Computed values

ordered NiSi₀.₂₅Ge₀.₇₅ (Pm, no. 6) by PBEsol -> DOS within ~0.4 eV of E_F 0.323 states/eV per atom
HfTaCN (P1), Zr substituting for Hf (site 2 of 3), 1 in 6 by r2SCAN+SOC -> DOS within ~0.4 eV of E_F 0.236 states/eV per atom
MoTe₂ (P2₁/m, no. 11), As_Te (site 2 of 4), 12.5% As-doped by vdW-DF-cx -> DOS within ~0.4 eV of E_F 0.404 states/eV per atom
Hf₂Zr₂CN₃ (P-6m2, no. 187) by PBEsol -> DOS within ~0.4 eV of E_F 0.266 states/eV per atom
Lu₂PtCoSb₂ (R3m, no. 160) by PW91 -> DOS within ~0.4 eV of E_F 0.610 states/eV per atom
Au₃Cu (Pm-3m, no. 221) by r2SCAN -> DOS within ~0.4 eV of E_F 0.280 states/eV per atom
fcc Ti by PBEsol -> DOS within ~0.4 eV of E_F 1.631 states/eV per atom
δ3-MoN by LDA -> DOS within ~0.4 eV of E_F 0.399 states/eV per atom
Ni₃Cu (C2/m, no. 12) by LDA -> DOS within ~0.4 eV of E_F 1.333 states/eV per atom, spin polarization near the Fermi level -47.51 %, largest atomic spin magnetic moment 0.590 μB
orthorhombic PtSi, Ir_Pt, sublattice concentration 1/16 by LDA -> DOS within ~0.4 eV of E_F 0.243 states/eV per atom
PtSe (P4₂/mmc, no. 131), Sb_Se, sublattice concentration 1/16 by r2SCAN+SOC -> DOS within ~0.4 eV of E_F 0.399 states/eV per atom
La₃Sn (Pm-3m, no. 221), Cd_Sn, sublattice concentration 1/8 by PBE -> DOS within ~0.4 eV of E_F 1.203 states/eV per atom
In₂TeP (R-3m, no. 166) by LDA -> DOS within ~0.4 eV of E_F 0.260 states/eV per atom
Ru2Pt (Immm), Pd substituting for Ru, 1 in 18 by PBE -> DOS within ~0.4 eV of E_F 0.980 states/eV per atom
GaAl₂As₃ (C2/m, no. 12) by r2SCAN -> DOS within ~0.4 eV of E_F 0.395 states/eV per atom
RuCuAl₄ (R-3m, no. 166), In_Al (10-fold site), sublattice concentration 1/16 by PBEsol -> DOS within ~0.4 eV of E_F 0.396 states/eV per atom
orthorhombic NiGe (Pnma), Fe substituting for Ni, 25% Fe by AM05 -> DOS within ~0.4 eV of E_F 0.392 states/eV per atom, spin polarization near the Fermi level -11.61 %, total spin moment m_s of the cell 0.741 μB, largest atomic spin magnetic moment 0.827 μB
TiMoSi₄ (F222, no. 22) by PBE -> DOS within ~0.4 eV of E_F 0.374 states/eV per atom
WAu (Pm-3m) by r2SCAN -> DOS within ~0.4 eV of E_F 1.079 states/eV per atom, ΔH_mix from the Im-3m end members Au and W 878.1 meV per atom
W3MoTe8 (Pm) by PBE+D3(BJ) -> DOS within ~0.4 eV of E_F 0.315 states/eV per atom
WMo2C3 (P-6m2), V substituting for Mo, 1 in 8 by PBEsol -> DOS within ~0.4 eV of E_F 0.261 states/eV per atom
YPdAl (P31m, no. 157) by AM05 -> DOS within ~0.4 eV of E_F 0.666 states/eV per atom
WMo₂TiSe₈ (P-6m2, no. 187), neutral V_Mo, cell size N_atoms = 36 by GFN1-xTB (tight binding) -> DOS within ~0.4 eV of E_F 0.561 states/eV per atom
BaMo₆S₈ (R-3, no. 148), Bi_Mo, 16.7% Bi-doped by PBEsol -> DOS within ~0.4 eV of E_F 0.443 states/eV per atom